Simulation summary

Crystal; Space group; Case; Functional; Result
Nb3WVC5; R3m, no. 160; neutral carbon monovacancy (v_{C}) (site 5 of 5), 40-atom supercell; r2SCAN-L; average DOS within approximately ±0.4 eV of the Fermi level 0.458 states/eV per atom
WCrMn4; F-43m, no. 216; substitutional rhenium impurity at the tungsten site (ReW), sublattice concentration 1/4; HSE06; average DOS within approximately ±0.4 eV of the Fermi level 0.805 states/eV per atom
CaAu2In; Fm-3m; -; AM05; average DOS within approximately ±0.4 eV of the Fermi level 0.367 states/eV per atom
AuAg3; C2/m, no. 12; neutral gold monovacancy (VAu), 36-atom supercell; vdW-DF-C09; average DOS within approximately ±0.4 eV of the Fermi level 0.266 states/eV per atom
Pd5Cu2Sb; C2/m, no. 12; neutral palladium monovacancy (VPd) (next to 8 Pd and 4 Sb), 32-atom supercell; HSE06; average DOS within approximately ±0.4 eV of the Fermi level 0.281 states/eV per atom
V6IrGe; Pm-3; -; r2SCAN+SOC; average DOS within approximately ±0.4 eV of the Fermi level 0.937 states/eV per atom
ScCu2AlGa2; Cccm, no. 66; -; LDA (VWN); average DOS within approximately ±0.4 eV of the Fermi level 0.313 states/eV per atom
LaCoAs2; C2/m; -; PBEsol; "average DOS within approximately ±0.4 eV of the Fermi level 0.689 states/eV per atom; degree of spin polarisation around EF 12.18 %; largest on-site spin moment 0.556 Bohr magnetons"
MoRu4Al3; P4/mmm, no. 123; neutral molybdenum monovacancy (VMo), 32-atom supercell; HSE06; average DOS within approximately ±0.4 eV of the Fermi level 0.435 states/eV per atom
Ta11Nb; Cmmm, no. 65; substitutional lead impurity at the tantalum site (PbTa) (site 2 of 5), doped with 9.09% lead; MN15-L; average DOS within approximately ±0.4 eV of the Fermi level 0.913 states/eV per atom
RhPtNiAl3; P4mm, no. 99; -; PBEsol; "average DOS within approximately ±0.4 eV of the Fermi level 0.393 states/eV per atom; arithmetic mean of the Voigt and Reuss shear moduli 67.39 GPa; Young's modulus (Voigt–Reuss–Hill average) 181.3 GPa; C11 250.1 GPa; C12 156.0 GPa; C13 179.0 GPa"
ScTaFe4; F-43m, no. 216; neutral scandium monovacancy (VSc), 24-atom supercell; HSE06; "average DOS within approximately ±0.4 eV of the Fermi level 0.369 states/eV per atom; degree of spin polarisation around EF 3.78 %; net spin magnetic moment per cell 29.64 Bohr magnetons; largest on-site spin moment 2.869 Bohr magnetons"
Y3Sc2Sb3; P63/mcm; -; PBEsol; "average DOS within approximately ±0.4 eV of the Fermi level 0.819 states/eV per atom; arithmetic mean of the Voigt and Reuss shear moduli 45.63 GPa; Young's modulus (Voigt–Reuss–Hill average) 114.1 GPa; C11 147.9 GPa; C12 64.67 GPa; C13 28.42 GPa"
Sc2SbS; R3m; neutral S vacancy, 28-atom cell; MS1; average DOS within approximately ±0.4 eV of the Fermi level 0.602 states/eV per atom
LaAg3Zn2; P6/mmm, no. 191; neutral zinc monovacancy (VZn), 36-atom supercell; HSE06; average DOS within approximately ±0.4 eV of the Fermi level 0.491 states/eV per atom
Ru2Si; Pnma, no. 62; substitutional palladium impurity at the ruthenium site (PdRu) (site 2 of 2), sublattice concentration 1/16; HSE12s; average DOS within approximately ±0.4 eV of the Fermi level 0.469 states/eV per atom